First-principles data

Task: estimate the PET-MAD-S 1.6+D3(BJ) (machine-learned potential) result for KRbCs2Cl2F2 (P2/m) (remark: doubtful: the cell and its end members may not have kept one structure).
Answer: energy of mixing from Cs2RbKF4 and Cs2RbKCl4 in the P2/m structure 111.8 meV/atom